Simulation summary

When HfTiO4 in P21212 is calculated with crystal optics for second-harmonic generation (r2SCAN's bands, shifted to HSE06's gap), the minimum phase-matchable second-harmonic wavelength λ<sub>SH</sub> is 411 nm, the birefringence (λ = 1064 nm) is 0.104 and the spatial walk-off in the optimum phase-matching direction for SHG of 1064 nm light is 2.8 °. We ran crystal optics for second-harmonic generation (r2SCAN+rVV10's bands, shifted to HSE06's gap) on Ag2BeSnS4 in I-42m and found that its minimum phase-matchable second-harmonic wavelength λ<sub>SH</sub> is 1089 nm and its birefringence (λ = 1550 nm) is 0.064.